- Fe2Pt3Sn (space group Cmmm, no. 65): DFT (r2SCAN) largest site-resolved magnetic moment 3.19 μB, saturation magnetisation μ_0M_s 0.87 T, magnitude of the spin polarization at the Fermi level 35 %, min(E_non-FM) − EFM 31 meV per magnetic atom
- NaMn2Te3 (space group C2/m, no. 12): DFT (r2SCAN) largest site-resolved magnetic moment 4.27 μB, saturation magnetisation μ_0M_s 0.00 T, min(E_non-FM) − EFM -169 meV per magnetic atom
- Ni2MnS3 (space group P63/mmc): DFT (r2SCAN) largest site-resolved magnetic moment 4.15 μB, saturation magnetisation μ_0M_s 0.00 T, min(E_non-FM) − EFM -82 meV per magnetic atom
- Ba2C12HF (space group P3m1, no. 156): DFT (r2SCAN) (remark: the magnetic order is undecided) largest site-resolved magnetic moment 0.06 μB, saturation magnetisation μ_0M_s 0.04 T, magnitude of the spin polarization at the Fermi level 24 %
- Fe6Si6H (space group P21, no. 4): DFT (r2SCAN) largest site-resolved magnetic moment 1.47 μB, saturation magnetisation μ_0M_s 0.45 T, magnitude of the spin polarization at the Fermi level 42 %, min(E_non-FM) − EFM 8 meV per magnetic atom
- Gd2N (space group P-3m1, no. 164): DFT (r2SCAN) largest site-resolved magnetic moment 7.08 μB, saturation magnetisation μ_0M_s 0.00 T, magnitude of the spin polarization at the Fermi level 0.00 %, min(E_non-FM) − EFM -34 meV per magnetic atom
- LiV2O4 (space group Fd-3m): SCAN largest site-resolved magnetic moment 1.16 μB, saturation magnetisation μ_0M_s 0.51 T, magnitude of the spin polarization at the Fermi level 99 %, min(E_non-FM) − EFM 6 meV per magnetic atom
- GaCrSe2 (space group R-3m): DFT (r2SCAN) (remark: the magnetic order is undecided) largest site-resolved magnetic moment 3.11 μB, saturation magnetisation μ_0M_s 0.44 T, magnitude of the spin polarization at the Fermi level 86 %, min(E_non-FM) − EFM 0.0 meV per magnetic atom
- RuO2 (space group P42/mnm): hybrid DFT (HSE06) largest site-resolved magnetic moment 1.07 μB, saturation magnetisation μ_0M_s 0.00 T
- MnOs3 (space group P63/mmc, no. 194): DFT (r2SCAN) largest site-resolved magnetic moment 2.61 μB, saturation magnetisation μ_0M_s 0.24 T, magnitude of the spin polarization at the Fermi level 41 %, min(E_non-FM) − EFM 28 meV per magnetic atom
- KMn4GeAs2 (space group P4/mmm, no. 123): DFT (r2SCAN) largest site-resolved magnetic moment 3.86 μB, saturation magnetisation μ_0M_s 0.00 T, magnitude of the spin polarization at the Fermi level 0.00 %, min(E_non-FM) − EFM -229 meV per magnetic atom
- NiS (space group P213, no. 198): DFT (r2SCAN) (remark: the magnetic order is undecided) largest site-resolved magnetic moment 1.07 μB, saturation magnetisation μ_0M_s 0.20 T, magnitude of the spin polarization at the Fermi level 47 %, min(E_non-FM) − EFM 2 meV per magnetic atom [experiment: NiS (nickel arsenide structure, P63/mmc): ordered moment 1.7 μB (for Ni, low-temperature antiferromagnetic phase)]